At the rev-vdW-DF2 level, GeMoCSn (space group R3m) (on the lattice of GeVCSn) shows a DOS within ~0.2 eV of EF of 0.875 states/eV per atom and a Fermi velocity averaged over the Fermi surface of 3.788 10⁵ m/s.

According to DFT (PBE), tetragonal YSi2NbO8 (space group I-4, tetragonal) (-0.75% (100) biaxial strain) (remark: doubtful: differences from other cells or methods may come from unequal k-meshes, smearings or other settings) has an electron effective mass of 4.75 mₑ.

According to DFT (PBE), cubic cesium strontium iodide (CsSrI3) (space group Pm-3m, cubic) has a computed band gap Eg of 3.61 eV.

According to SevenNet-0 (machine-learned potential), tetragonal Mn-Fe-Pt compound Mn2FePt (space group P4/mmm, tetragonal) has a formation energy per atom of -0.14 eV per atom.

At the DFT (PBEsol) level, La2RuAlO6 (space group P4/mmm) shows a cell volume per atom of 11.4 Å^3/atom.

At the DFT (PBE) level, orthorhombic Ti-V compound TiV (space group Cmmm, orthorhombic) shows a lowest zone-center optical phonon frequency (negative if imaginary) of -69.92 1/cm.

According to DFT (PBEsol), rhombohedral MgCdGeSiO6 (space group R3, rhombohedral) has a computed band gap Eg of 3.06 eV.

According to DFT (LDA), AuGa2AlP4 (space group Pm) (remark: doubtful: it includes the strain energy of another functional's geometry) has a formation energy per atom of -0.22 eV per atom.